| Crystal | Method | Remark | Thermochemical threshold energy at 0 K [eV] |
|---|---|---|---|
| gas-phase dissociative ionization e⁻ + MoCp2H → MoCp2 + H⁺ + 2 e⁻ | ωB97M-V//ωB97X-D3(BJ) | not checked against measurements | 16.07 |